Formula	Case	Functional	Remark	Shortest bond length between an O atom of the adsorbate and an Ti atom of the surface [Å]
H₂O₂ + bare TiN(111) (Ti-terminated) system	coverage 1.08 per nm², reacted: split into 2 × OH (on Ti), 1 O-O bond opened	vdW-DF2	the program warned about an electronic state; may include a change of the slab's magnetic state	2.16